DFT results

* SnTaNbO₆ [No. 8]: HSE06 shortest distance from Sn to its first shell of neighbours 2.163 Å
* ordered LaSn₀.₂₅Ge₀.₇₅ [No. 8]: r2SCAN shortest distance from Sn to its first shell of neighbours 2.855 Å, longest distance from Sn to its first shell of neighbours 2.855 Å
* CdPb₃Sn₂S₆ [No. 6]: PBEsol shortest distance from Sn to its first shell of neighbours 2.691 Å, longest distance from Sn to its first shell of neighbours 3.163 Å
* Ca2Ti2SnSiO10 [C2]: HSE06 shortest distance from Sn to its first shell of neighbours 1.911 Å, longest distance from Sn to its first shell of neighbours 1.922 Å
* ordered Sn₀.₂₅Si₀.₇₅ [No. 8]: HSE06 shortest distance from Sn to its first shell of neighbours 2.555 Å, longest distance from Sn to its first shell of neighbours 2.601 Å
* Sn₂Si₃C₃ [No. 6]: r2SCAN shortest distance from Sn to its first shell of neighbours 2.337 Å, longest distance from Sn to its first shell of neighbours 3.346 Å
* Sn2ZrF8 [C2/m]: rVV10 shortest distance from Sn to its first shell of neighbours 2.217 Å, longest distance from Sn to its first shell of neighbours 2.454 Å
* Cu₁₀InSn [No. 12]: r2SCAN shortest distance from Sn to its first shell of neighbours 2.649 Å, longest distance from Sn to its first shell of neighbours 2.730 Å